According to r²SCAN+rVV10, the reaction Al-N + H2S → Al-SH + H-N of one molecule with one Al-N bond in AlN glass (site: 1.9 Å Al–N bond (typical), attacked Al CN 4 (N), leaving N with 4 Al neighbours at 112°, 116° and 121° to the bond, end point of the reaction) (remark: a learned potential made the glass; other bonds change too; the molecule falls apart with no barrier; the attacked bond doesn't fully break) has a distance from the attacked Al to the leaving N of 1.90 Å, a distance from the attacked Al to the molecule's S of 2.60 Å, a distance from the molecule's S to the transferred H of 2.20 Å and a distance from the leaving N to the transferred H of 1.03 Å.
At the r²SCAN+rVV10 level, the reaction Al-N + HCl → Al-Cl + H-N of one molecule with one Al-N bond in Al3O3N glass (at one 1.97 Å bond picked for a low transition state and for a low product, with the attacked Al bonded to 2 O and 2 N, and the leaving N to 4 Al at angles of 106°, 113° and 117° to the bond, in the product) (remark: a learned potential made the glass; other bonds change too; the molecule falls apart with no barrier) shows a distance from the attacked Al to the leaving N of 4.26 Å, a distance from the attacked Al to the molecule's Cl of 2.24 Å, a distance from the molecule's Cl to the transferred H of 3.72 Å and a distance from the leaving N to the transferred H of 1.04 Å.